Simulation summary

Within ωB97M-V//ωB97X-D3(BJ), gaseous TaH2F2 (name: difluorodihydridotantalum) (remark: a ground state's spin is unsure) is found to have a Ta 5d character of the excess-electron orbital in the relaxed anion of 77 %, a Ta 6s character of the excess-electron orbital in the relaxed anion of 20 % and an RMS orbital radius of the additional electron in the relaxed negative ion of 1.7 Å.

Within HSE06 hybrid DFT, the N_O defect in a-Ga-Zn-O (Ga/Zn = 1/2) (O site initially coordinated by four Zn (1.95, 1.97, 2.00, 2.02 Å), Fermi level at the CBM, chemical potentials from ½N2 and ½O2) (remark: a learned potential made the glass; not checked against measurements, and a related check on crystals missed; a single hole may be bound too weakly; one site in one model) is found to have an energy required to form the defect in charge state 0 of 4.42 eV.

Within B2GP-PLYP-D3(BJ)//ωB97X-D3(BJ), gaseous SiMe(OH)2 (name: dihydroxo(methyl)silicon) (remark: not checked against measurements) is found to have a vertical IE of 7.66 eV, an adiabatic ionisation potential (AIP) of 6.28 eV, an EA (vertical) of 0.40 eV, an EA (adiabatic) of 0.97 eV and an anion vertical electron detachment energy (VEDE) of 1.58 eV.

Within rev-vdW-DF2, R-stacked bilayer H-MoTe2 in the AbA BcB configuration (out-of-plane pressure of 8 GPa, stacking labeled bottom to top, anions in uppercase) (remark: not checked against measurements) is found to have a VBM energy with the top-side vacuum level set to zero of -4.419 eV and a conduction band edge Ec relative to the vacuum level on the upper side of -4.187 eV.

A surface O atom (bonded to Si, and to Hf of the adsorbate; 0.1 Å above the adsorbate-free surface's top heavy atom) beside the adsorbed product of the step O-Hf(MeCp)2(OMe)* + H2O + H2O → O-Hf(MeCp)2(OH)* + MeOH + H2O (earlier: Hf(MeCp)2Me(OMe) binds at O-H and loses Me as CH4) on α-cristobalite SiO2(101) with 4.9 single silanols per nm² (coverage 0.61 per nm²) was studied in PBEsol ΔSCF on r²SCAN+rVV10 geometries (remark: its lab check passed, but had no case like this; the product may have lower forms), where its O 1s BE (vs. E_vac of the adsorbate-free surface, one-point calibration to experiment) equals 536.55 eV and its binding energy offset of the oxygen 1s photoemission peak from the substrate's own peak equals -1.39 eV.

an isolated slab with 6 metal-atom layers built from bulk ferroelectric Pca21 Hf0.5Zr0.5O2 in the (100) orientation (polar axis c, Hf and Zr in alternate planes, 1×2 cell, bare, doped with 1 Si for Hf per 51 Å² cell, dopants in the middle layers) was studied in PBEsol on r²SCAN+rVV10 geometries (remark: not checked against measurements; includes the doped film's leaving its phase), where its E_sol (α-cristobalite in, m-HfO2 out) equals 0.181 eV per Si.

Within r²SCAN+rVV10, a free-standing (101) film of 12 cation layers cut from polar orthorhombic (Pca21) Hf0.5Zr0.5O2 (polar axis c, Hf and Zr in alternate planes, with 3 H2O taken up on each face and 1 × (H⁺ taken off on the positive face and H⁺ added on the negative face) per 37 Å² cell) (remark: not checked against measurements) is found to have a bulk-referenced out-of-plane strain between cation planes 7 and 8 (labeled from the face with positive bound polarization charge) of -0.3 %, a bulk-referenced out-of-plane strain between cation planes 8 and 9 (labeled from the face with positive bound polarization charge) of 0.2 %, a bulk-referenced out-of-plane strain between cation planes 9 and 10 (labeled from the face with positive bound polarization charge) of -0.7 %, a bulk-referenced out-of-plane strain between cation planes 10 and 11 (labeled from the face with positive bound polarization charge) of 1.2 % and a bulk-referenced out-of-plane strain between cation planes 11 and 12 (labeled from the face with positive bound polarization charge) of -4.0 %.

Within HSE06+D3(BJ)//r²SCAN+rVV10, a single Rh atom adsorbed on clean MgO(100) (remark: the same calculation in r2SCAN+rVV10 missed its lab check on metal adatoms) is found to have an adsorption energy relative to the free atom (negative = bound) of -1.468 eV.

Within ωB97M-V//ωB97X-D3(BJ), gaseous AlMe2(OSiH3) (name: dimethyl(siloxo)aluminium) is found to have an Al 3p character of the excess-electron orbital in the relaxed anion of 45 %, an Al 3s character of the excess-electron orbital in the relaxed anion of 18 %, a H 1s character of the excess-electron orbital in the relaxed anion of 6 %, a C 2p character of the excess-electron orbital in the relaxed anion of 5 %, a portion of the geometry-optimised anion's extra-electron orbital falling outside the shells occupied in the free atoms of 16 % and an RMS orbital radius of the additional electron in the relaxed negative ion of 2.4 Å.

an Zn atom dissolved interstitially in amorphous CaMgSi2O6 (charge state q = 0, lowest-energy site per supercell, averaged over supercells) was studied in PBEsol on r²SCAN geometries (remark: not checked against measurements; a learned potential made the glass), where its dissolution energy relative to bulk Zn equals 1.77 eV and its solution energy referenced to the isolated Zn atom equals 0.19 eV.

Within HSE06 hybrid DFT, an Al atom (bonded to 4 O at 1.73 to 1.77 Å; 0.5 Å into the amorphous In3GaZn2O8 from the interface) in a stack of amorphous Al2O3/amorphous In3GaZn2O8 heterostructure (remark: one small model of the interface) is found to have a ground-state IAO charge of Al of 1.31 e.

Within HSE06 on r²SCAN geometries, an In atom (bonded to 5 O; to 6 O without the defect; 2.06 Å from the defect) at an O vacancy (charge +2; the missing O was bonded to 2 In, 1 Ga and 1 Zn; nearest metals In at 2.1 Å, In at 2.3 Å, Ga at 2.4 Å, Zn at 2.9 Å and Ga at 3.3 Å) in amorphous mixed oxide of indium, gallium and zinc in the atomic proportions 3:1:2 (remark: such values missed their lab check, which had only other elements; a learned potential made the glass; includes a lasting rearrangement of the glass) is found to have a ¹¹⁵In NMR quadrupolar coupling parameter C_Q of 238 MHz.